{"formula": "YLuO₃", "sg": "Pnma", "xc": "hybrid DFT (HSE06)", "calculated band gap [eV]": 6.20}
{"formula": "NbAu4Ag", "sg": "P4/mmm", "xc": "hybrid DFT (HSE06)", "calculated band gap [eV]": 0.00}
{"formula": "Y2PtTe", "sg": "R3m", "case": "(11-20) surface, 12.4 Å film", "xc": "HSEsol", "calculated band gap [eV]": 0.00}
{"formula": "CdHg2S3", "sg": "Imm2", "case": "(100) surface, 12.4 Å film", "xc": "DFT (r2SCAN)", "calculated band gap [eV]": 1.04}